{"compound": "2H-WS2 (P63/mmc) with Br on 6.25% of the S sites (2.3×10²¹ cm⁻³)", "system": "bulk layered crystal, periodic array of neutral dopants, at the undoped r2SCAN+rVV10 lattice, no spin-orbit coupling", "method": "LAK on r2SCAN+rVV10 geometries", "remark": "the same calculation in HSE06 missed its lab check", "optical effective mass (undoped host with as many electrons in rigid bands) [m_e]": 0.646, "unscreened plasma energy (undoped host with as many electrons in rigid bands) [eV]": 2.22}
{"compound": "3C-SiC (F-43m) with Sb on 6.25% of the C sites (3.0×10²¹ cm⁻³)", "system": "periodic array of neutral dopants, at the undoped r2SCAN lattice, no spin-orbit coupling", "method": "r²SCAN", "remark": "the same calculation in HSE06 missed its lab check", "optical effective mass (undoped host with as many electrons in rigid bands) [m_e]": 0.413, "unscreened plasma energy (undoped host with as many electrons in rigid bands) [eV]": 3.18}
{"compound": "Si3Ge (P-4m2) with 4.17% of the Si atoms replaced by P (1.5×10²¹ cm⁻³)", "system": "ordered alloy, periodic array of neutral dopants, site beside 4 Si, at the undoped r2SCAN lattice, site symmetry -42m, no spin-orbit coupling", "method": "r²SCAN", "remark": "the same calculation in HSE06 missed its lab check; another form is close in energy, and other methods may prefer it", "optical effective mass (undoped host with as many electrons in rigid bands) [m_e]": 0.461, "unscreened plasma energy (undoped host with as many electrons in rigid bands) [eV]": 2.12}
{"compound": "Si (Fd-3m) with Te on 1.56% of the Si sites (7.7×10²⁰ cm⁻³)", "system": "periodic array of neutral dopants, at the undoped r2SCAN lattice, no spin-orbit coupling", "method": "LAK on r2SCAN geometries", "remark": "the same calculation in HSE06 missed its lab check", "optical effective mass (undoped host with as many electrons in rigid bands) [m_e]": 0.388, "unscreened plasma energy (undoped host with as many electrons in rigid bands) [eV]": 2.35}
{"compound": "crystalline Si3Ge (P-4m2) with 7.5×10²⁰ cm⁻³ of Sb impurities at 6.25% Ge-site occupancy", "system": "periodically doped ordered alloy, neutral impurities, r2SCAN cell parameters from before doping, excluding SOC", "method": "r²SCAN", "remark": "the same calculation in HSE06 missed its lab check; the sampled k-points may miss some valleys", "optical effective mass (undoped host with as many electrons in jellium) [m_e]": 0.444, "unscreened plasma energy (undoped host with as many electrons in jellium) [eV]": 1.53}
{"compound": "V-doped 2H-WSe2 (P63/mmc) with 2% of W sites substituted (3.2×10²⁰ cm⁻³)", "system": "bulk layered material, ordered neutral dopants, lattice constants fixed at pristine r2SCAN+rVV10 values, SOC neglected", "method": "LAK on r2SCAN+rVV10 geometries", "remark": "the same calculation in HSE06 missed its lab check; the sampled k-points may miss some valleys", "optical effective mass (undoped host with as many holes in jellium) [m_e]": 0.828, "unscreened plasma energy (undoped host with as many holes in jellium) [eV]": 0.733}
{"compound": "Si (Fd-3m) with As on 0.781% of the Si sites (3.9×10²⁰ cm⁻³)", "system": "periodic array of neutral dopants, at the undoped r2SCAN lattice, no spin-orbit coupling", "method": "HSE06 on r2SCAN geometries", "remark": "this method missed its lab check", "optical effective mass (undoped host with as many electrons in rigid bands) [m_e]": 0.333, "unscreened plasma energy (undoped host with as many electrons in rigid bands) [eV]": 1.27}
{"compound": "4H-SiC (P63mc) with a substitutional P concentration of 3.0×10²¹/cm³ (6.25% of Si lattice sites)", "system": "uncharged dopants in a regular array, each on a quasi-cubic site next to 4 carbon atoms, r2SCAN lattice as before doping, 3m symmetry at the dopant, SOC ignored", "method": "LAK on r2SCAN geometries", "remark": "the same calculation in HSE06 missed its lab check; another form is close in energy, and other methods may prefer it", "optical effective mass (undoped host with as many electrons in rigid bands) [m_e]": 0.522, "unscreened plasma energy (undoped host with as many electrons in rigid bands) [eV]": 2.83}
{"compound": "substitutionally doped 2H-MoSe2 (P63/mmc, As on Se, site fraction 6.25%, N_As = 2.0×10²¹ cm⁻³)", "system": "bulk layered material, ordered neutral dopants, lattice constants fixed at pristine r2SCAN+rVV10 values, SOC neglected", "method": "LAK on r2SCAN+rVV10 geometries", "remark": "the same calculation in HSE06 missed its lab check; the sampled k-points may miss some valleys", "optical effective mass (undoped host with as many holes in jellium) [m_e]": 1.07, "unscreened plasma energy (undoped host with as many holes in jellium) [eV]": 1.61}
{"compound": "SiGe:Bi (F-43m, N_Bi = 3.7×10²⁰ cm⁻³, 1.56% of Si sites)", "system": "periodically doped ordered alloy, neutral impurities, r2SCAN cell parameters from before doping, excluding SOC", "method": "HSE06 on r2SCAN geometries", "remark": "this method missed its lab check", "optical effective mass (undoped host with as many electrons in rigid bands) [m_e]": 0.326, "unscreened plasma energy (undoped host with as many electrons in rigid bands) [eV]": 1.25}
{"compound": "crystalline Si3Ge (P-4m2) with 7.5×10²⁰ cm⁻³ of In impurities at 6.25% Ge-site occupancy", "system": "periodically doped ordered alloy, neutral impurities, r2SCAN cell parameters from before doping, excluding SOC", "method": "r²SCAN", "remark": "the same calculation in HSE06 missed its lab check", "optical effective mass (undoped host with as many holes in rigid bands) [m_e]": 0.344, "unscreened plasma energy (undoped host with as many holes in rigid bands) [eV]": 1.74}
{"compound": "SiGe:Sb (F-43m, N_Sb = 2.2×10²⁰ cm⁻³, 0.926% of Ge sites)", "system": "periodically doped ordered alloy, neutral impurities, r2SCAN cell parameters from before doping, excluding SOC", "method": "LAK on r2SCAN geometries", "remark": "the same calculation in HSE06 missed its lab check", "optical effective mass (undoped host with as many electrons in rigid bands) [m_e]": 0.319, "unscreened plasma energy (undoped host with as many electrons in rigid bands) [eV]": 0.968}
{"compound": "bismuth-doped 3C-SiC (F-43m) with [Bi_C] = 7.6×10²⁰ cm⁻³ (1.56% of that sublattice)", "system": "non-SOC calculation, ordered array of neutral impurities, host at its undoped r2SCAN lattice constants", "method": "TASK on r2SCAN geometries", "remark": "the same calculation in HSE06 missed its lab check", "optical effective mass (undoped host with as many electrons in rigid bands) [m_e]": 0.322, "unscreened plasma energy (undoped host with as many electrons in rigid bands) [eV]": 1.80}
{"compound": "bulk SiGe (F-43m) in which Al substitutes for 6.25% of the Ge (N_Al = 1.5×10²¹ cm⁻³)", "system": "periodically doped ordered alloy, neutral impurities, r2SCAN cell parameters from before doping, excluding SOC", "method": "HSE06 on r2SCAN geometries", "remark": "this method missed its lab check", "optical effective mass (undoped host with as many holes in rigid bands) [m_e]": 0.349, "unscreened plasma energy (undoped host with as many holes in rigid bands) [eV]": 2.41}
{"compound": "Si-site P-doped Si3Ge (P-4m2, P/(P+Si) = 0.694%, N_P = 2.5×10²⁰ cm⁻³)", "system": "ordered alloy, periodic array of neutral dopants, site beside 4 Si, at the undoped r2SCAN lattice, site symmetry -42m, no spin-orbit coupling", "method": "TASK on r2SCAN geometries", "remark": "the same calculation in HSE06 missed its lab check; another form is close in energy, and other methods may prefer it; the sampled k-points may miss some valleys", "optical effective mass (undoped host with as many electrons in jellium) [m_e]": 0.446, "unscreened plasma energy (undoped host with as many electrons in jellium) [eV]": 0.881}
{"compound": "substitutionally doped 2H-MoSe2 (P63/mmc, Re on Mo, site fraction 12.5%, N_Re = 2.0×10²¹ cm⁻³)", "system": "bulk layered material, ordered neutral dopants, lattice constants fixed at pristine r2SCAN+rVV10 values, SOC neglected", "method": "r2SCAN on r2SCAN+rVV10 geometries", "remark": "the same calculation in HSE06 missed its lab check", "optical effective mass (undoped host with as many electrons in rigid bands) [m_e]": 0.781, "unscreened plasma energy (undoped host with as many electrons in rigid bands) [eV]": 1.89}